compound & case & functional & remark & result \\
\hline
the aqueous equilibrium [MoO3(OH)]⁻ ⇌ [MoO4]²⁻ + H⁺ & - & ωB97M-V/SMD//B3LYP-D4 with 12 explicit outer waters & this method missed its lab check; the method's mean absolute error on like measurements is 1.6 log units & acid ionization constant (pK_a) at 25 °C 5.1; standard reaction free energy ΔG° at 25 °C 29.2 kJ mol⁻¹ \\
dissociation of aqueous [Ni(C$_{3}$H$_{4}$N$_{2}$)(H$_{2}$O)$_{5}$]²⁺ into [Ni(C$_{3}$H$_{4}$N$_{2}$)(OH)(H$_{2}$O)$_{4}$]⁺ and H⁺ & ligand, in any protonation state: pyrazole & LC-ωPBE-D3(BJ)/SMD//B3LYP-D4 with no outer waters and a literature proton hydration energy & the same calculation in ωB97M-V/SMD missed its lab check; the method's mean absolute error on like measurements is 4.1 log units & acid ionization constant (pK_a) at 25 °C 11.4 \\
formation of the [Au(OH)$_{4}$]⁻ anion by H⁺ release from aqueous [Au(OH)$_{3}$(H$_{2}$O)] & - & PBE0-D3(BJ)/SMD//B3LYP-D4 with no outer waters and a literature proton hydration energy & the same calculation in ωB97M-V/SMD missed its lab check; the method's mean absolute error on like measurements is 4.1 log units & acid ionization constant (pK_a) at 25 °C 3.8 \\
dissociation of aqueous [Mn(H$_{2}$O)$_{6}$]²⁺ into [Mn(OH)(H$_{2}$O)$_{5}$]⁺ and H⁺ & - & PBE0-D3(BJ)/SMD//B3LYP-D4 with 12 explicit outer waters & the same calculation in ωB97M-V/SMD missed its lab check; the method's mean absolute error on like measurements is 2.2 log units & acid ionization constant (pK_a) at 25 °C 6.3 \\
dissociation of aqueous [MoO$_{2}$(O$_{2}$)(H$_{2}$O)$_{2}$] into [MoO$_{2}$(O$_{2}$)(OH)]⁻, H⁺ and H$_{2}$O & ligand, in any protonation state: peroxide & r²SCAN-D4/SMD//B3LYP-D4 with no outer waters and a literature proton hydration energy & the same calculation in ωB97M-V/SMD missed its lab check; the method's mean absolute error on like measurements is 4.0 log units & acid ionization constant (pK_a) at 25 °C -3.8 \\
the aqueous equilibrium [Ag(HSO4)(H2O)3] ⇌ [Ag(SO4)(H2O)3]⁻ + H⁺ & ligand, in any protonation state: sulfate & PBE0-D3(BJ)/SMD//B3LYP-D4 with 12 explicit outer waters & the same calculation in ωB97M-V/SMD missed its lab check; the method's mean absolute error on like measurements is 2.2 log units & acid ionization constant (pK_a) at 25 °C 1.8 \\
dissociation of aqueous [Al(C$_{2}$HO$_{4}$)(H$_{2}$O)$_{4}$]²⁺ into [Al(C$_{2}$O$_{4}$)(H$_{2}$O)$_{4}$]⁺ and H⁺ & ligand, in any protonation state: oxalate & ωB97M-V/SMD//B3LYP-D4 with no outer waters and a literature proton hydration energy & this method missed its lab check; the method's mean absolute error on like measurements is 4.1 log units & acid ionization constant (pK_a) at 25 °C -9.2; standard reaction free energy ΔG° at 25 °C -52.5 kJ mol⁻¹ \\
dissociation of aqueous [Ga(C$_{2}$H$_{3}$O$_{2}$)(H$_{2}$O)$_{5}$]²⁺ into [Ga(C$_{2}$H$_{3}$O$_{2}$)(OH)(H$_{2}$O)$_{4}$]⁺ and H⁺ & ligand, in any protonation state: acetate & LC-ωPBE-D3(BJ)/SMD//B3LYP-D4 with no outer waters and a literature proton hydration energy & the same calculation in ωB97M-V/SMD missed its lab check; the method's mean absolute error on like measurements is 4.1 log units & acid ionization constant (pK_a) at 25 °C 1.0 \\
dissociation of aqueous [Ni(H$_{2}$O)$_{6}$]²⁺ into [Ni(OH)(H$_{2}$O)$_{5}$]⁺ and H⁺ & - & ωB97M-V/SMD//B3LYP-D4 with no outer waters and a literature proton hydration energy & this method missed its lab check; the method's mean absolute error on like measurements is 4.1 log units & acid ionization constant (pK_a) at 25 °C 8.0; standard reaction free energy ΔG° at 25 °C 45.4 kJ mol⁻¹ \\
formation of the [WO$_{2}$(HPO$_{4}$)(OH)(H$_{2}$O)$_{2}$]⁻ anion by H⁺ release from aqueous [WO$_{2}$(H$_{2}$PO$_{4}$)(OH)(H$_{2}$O)$_{2}$] & ligand, in any protonation state: phosphate & LC-ωPBE-D3(BJ)/SMD//B3LYP-D4 with no outer waters and a literature proton hydration energy & the same calculation in ωB97M-V/SMD missed its lab check; the method's mean absolute error on like measurements is 4.1 log units & acid ionization constant (pK_a) at 25 °C 0.5 \\
formation of the [Hf(C$_{6}$H$_{4}$O$_{2}$)(OH)$_{3}$(H$_{2}$O)]⁻ anion by H⁺ release from aqueous [Hf(C$_{6}$H$_{4}$O$_{2}$)(OH)$_{2}$(H$_{2}$O)$_{2}$] & ligand, in any protonation state: catecholate & DLPNO-CCSD(T)/CBS//B3LYP-D4 plus ωB97M-V/SMD solvation with no outer waters and a literature proton hydration energy & the same calculation in ωB97M-V/SMD missed its lab check; the method's mean absolute error on like measurements is 4.4 log units & acid ionization constant (pK_a) at 25 °C 6.0 \\
[In(C$_{2}$H$_{8}$N$_{2}$)(H$_{2}$O)$_{4}$]³⁺(aq) ⇌ [In(C$_{2}$H$_{8}$N$_{2}$)(OH)(H$_{2}$O)$_{3}$]²⁺(aq) + H⁺(aq) & ligand, in any protonation state: ethylenediamine & LC-ωPBE-D3(BJ)/SMD//B3LYP-D4 with no outer waters and a literature proton hydration energy & the same calculation in ωB97M-V/SMD missed its lab check; the method's mean absolute error on like measurements is 4.1 log units & acid ionization constant (pK_a) at 25 °C 1.9 \\